r2SCAN+rVV10 run on C3H10BaNO9P3 in P-1 finished: ⟨V_Bader⟩(Ba) = 24.0 Å³, ⟨V_Bader⟩(C) = 9.8 Å³, ⟨V_Bader⟩(P) = 3.4 Å³, ⟨V_Bader⟩(O) = 17.2 Å³, ⟨V_Bader⟩(N) = 8.5 Å³, ⟨V_Bader⟩(H) = 3.8 Å³
r2SCAN+rVV10 run on Bi1 Y2 in I4/mmm finished: electronic DOS at the Fermi energy = 0.79 per eV per atom
r²SCAN run on K1 Mo1 O5 Sb1 in P2_1/c finished: band-gap shift per unit pressure = -71.3 meV/GPa, calculated derivative of the band gap with respect to ln V = 1.87 eV, calculated hydrostatic deformation potential of the lowest direct gap (dE/d ln V) = 2.27 eV, hydrostatic bulk modulus = 26.2 GPa
r²SCAN run on Ag1 Cu1 In1 in Ima2 finished: intraband plasma frequency = 6.06 eV, rms Fermi velocity ⟨v_F²⟩^(1/2) = 11.3 ×10⁵ m/s, product of resistivity and mean free path = 15.8 ×10⁻¹⁶ Ω m², lowest Drude plasma frequency = 4.90 eV, plasma frequency along the direction where it is highest = 7.15 eV, resistivity–mean free path product along the best axis = 11.7 ×10⁻¹⁶ Ω m²
r²SCAN run on ScHf2CuAu2Zn3 in Amm2 finished: L* = 80, CIELAB red-green coordinate a* = 1, colour coordinate b* = 5, chroma C* = 5
r2SCAN+rVV10 run on Ba1 Se3 V1 in P2_1/m finished: 5p-projected electron count per Ba site in the occupied bands = 6.0, barycentre of the filled part of the Ba 5p band referenced to the valence band edge Ev = -13.13 eV, 3d-projected electron count per V site in the occupied bands = 3.7, barycentre of the filled part of the V 3d band referenced to the valence band edge Ev = -1.98 eV, 4p-projected electron count per Se site in the occupied bands = 4.8, barycentre of the filled part of the Se 4p band referenced to the valence band edge Ev = -2.44 eV
r²SCAN run on Gd1 H1 O5 S1 in P2_1/c finished: 5d-projected electron count per Gd site in the occupied bands = 1.1, barycentre of the filled part of the Gd 5d band referenced to the valence band edge Ev = -3.40 eV, 4f-projected electron count per Gd site in the occupied bands = 7.0, barycentre of the filled part of the Gd 4f band referenced to the valence band edge Ev = -2.42 eV, 1s-projected electron count per H site in the occupied bands = 0.3, barycentre of the filled part of the H 1s band referenced to the valence band edge Ev = -4.75 eV
r²SCAN run on Ga1 Ni1 Pt2 in P4/mmm finished: density of states at the Fermi level with spin-orbit coupling = 0.46 per eV per atom
r²SCAN run on Au1 Ga1 Mg1 Pd1 in F-43m finished: elastic modulus c11 = 137 GPa, elastic modulus c12 = 115 GPa, elastic modulus c44 = 55.4 GPa
HSE06 run on Cl6 Na1 Pu1 Tl2 in P2_1/c finished: calculated min. direct gap = 3.74 eV
r2SCAN+U run on Ba1 Cr1 O8 P2 in C2/m finished: unsigned quadrupole coupling constant (QCC) of Cr = 23.0 MHz, maximum chromium nuclear quadrupole resonance (NQR) frequency = 13.0 MHz, electric field gradient Vzz at P = -2.43 ×10²¹ V/m², P quadrupolar asymmetry parameter ηQ = 0.65
r2SCAN+rVV10 run on F4 Pt1 in P2/c finished: cohesive energy including spin-orbit coupling = 3.24 eV atom⁻¹
r²SCAN run on Cu1 Ga1 Pd1 Pt1 in Pmmm finished: unscreened Drude plasma frequency ħω_p = 4.53 eV, smallest principal value of unscreened ħω_p = 3.64 eV, negative of the ratio of the real to the imaginary part of the permittivity at 633 nm = 0.31, fraction of incident sunlight absorbed by an opaque specimen = 37 %, visible light transmittance of a 10 nm film = 23 %, average interband ε₂ between 800 and 2500 nm = 47
r²SCAN run on Ce1 Ge2 O6 in C2/c finished: ΔHf = -2.34 eV atom⁻¹
r²SCAN run on Ir2 Mg2 Pd1 Sc5 in P4/mbm finished: first-neighbor distance r(Sc–Ir) = 2.61 Å, first-neighbor distance r(Sc–Pd) = 2.87 Å, first-neighbor distance r(Mg–Ir) = 2.96 Å
r2SCAN+rVV10 run on As1 F1 O1 in Pna2_1 finished: unsigned quadrupole coupling constant (QCC) of O = 7.29 MHz, maximum oxygen nuclear quadrupole resonance (NQR) frequency = 2.06 MHz, electric field gradient Vzz at F = 16.4 ×10²¹ V/m², F quadrupolar asymmetry parameter ηQ = 0.11